Computed values

formula; space group; case; functional; result
SnIn₂ intermetallic; Fm3̄m; on the lattice of AuIn2; GGA-PBEsol; "mean nearest-neighbour (NN) spacing 2.834 Å; avg. NN distance at the Sn site (8 neighbors) 2.834 Å"
NbTa₂ intermetallic; P3̄m1; on the lattice of NbMo2; GGA-PBEsol; "mean nearest-neighbour (NN) spacing 2.723 Å; avg. NN distance at the Ta site (8 neighbors) 2.754 Å"
AlBNP; R3m; +3% shear strain between [1-100] and [0001]; PBE+D3(BJ); "mean nearest-neighbour (NN) spacing 1.762 Å; shortest center-to-vertex distance in the N coordination polyhedron 1.591 Å; maximum distance from N to its first-shell neighbors 1.591 Å"
InAlP2; P3m1; on the lattice of GaAlP2; GGA-PBEsol; "mean nearest-neighbour (NN) spacing 2.322 Å; avg. NN distance at the In site (4 neighbors) 2.422 Å"
chalcopyrite LiAlTe₂; -; on the lattice of LiGaTe2; GGA-PBEsol; "mean nearest-neighbour (NN) spacing 2.649 Å; avg. NN distance at the Al site (4 neighbors) 2.622 Å"
zinc-blende BP; F-43m; +2.25% shear strain between [110] and [001]; GGA-PBEsol; "mean nearest-neighbour (NN) spacing 1.945 Å; shortest center-to-vertex distance in the B coordination polyhedron 1.945 Å; maximum distance from B to its first-shell neighbors 1.971 Å"
Ru₂Si (ruthenium silicide); P6̄2m; on the lattice of Pd2Si; GGA-PBEsol; "mean nearest-neighbour (NN) spacing 2.475 Å; mean first-shell distance at the Ru site 2.650 Å"
cubic AlP; -; +1.5% shear strain between [001] and [110]; GGA-PBEsol; "mean nearest-neighbour (NN) spacing 2.365 Å; shortest center-to-vertex distance in the P coordination polyhedron 2.365 Å; maximum distance from P to its first-shell neighbors 2.378 Å"
ZnSe (zinc selenide); F4̄3m; on the lattice of ZnS; GGA-PBEsol; "mean nearest-neighbour (NN) spacing 2.320 Å; avg. NN distance at the Se site (4 neighbors) 2.320 Å"
PtCu₂ intermetallic; Fd3̄m; on the lattice of MgCu2; GGA-PBEsol; "mean nearest-neighbour (NN) spacing 2.596 Å; avg. NN distance at the Pt site (16 neighbors) 2.910 Å"
Na2HgI4; P-42m; on the lattice of Ag2HgI4; r²SCAN; "mean nearest-neighbour (NN) spacing 2.851 Å; avg. NN distance at the Na site (4 neighbors) 2.936 Å"
defect chalcopyrite ZnGa₂S₄; I4̄; on the lattice of CdGa2S4; GGA-PBEsol; "mean nearest-neighbour (NN) spacing 2.313 Å; avg. NN distance at the Zn site (4 neighbors) 2.381 Å"
YScN₂ (yttrium scandium nitride); P4̄m2; on the lattice of YGaN2; GGA-PBEsol; "mean nearest-neighbour (NN) spacing 2.079 Å; avg. NN distance at the Sc site (4 neighbors) 2.048 Å"
AuPd₂In intermetallic; P3̄m1; on the lattice of AuAg2In; GGA-PBEsol; "mean nearest-neighbour (NN) spacing 2.860 Å; avg. NN distance at the Pd site (12 neighbors) 2.956 Å"
ordered Ga₀.₅Al₀.₅N; R3̄m; on the lattice of ScAlN2; GGA-PBEsol; "mean nearest-neighbour (NN) spacing 2.123 Å; avg. NN distance at the Ga site (6 neighbors) 2.167 Å"
GaAlBAs3; P3m1; +3% biaxial strain in the (11-20) plane, other dimensions held; GGA-PBEsol; "mean nearest-neighbour (NN) spacing 2.299 Å; shortest center-to-vertex distance in the Al coordination polyhedron 2.426 Å; maximum distance from Al to its first-shell neighbors 2.514 Å"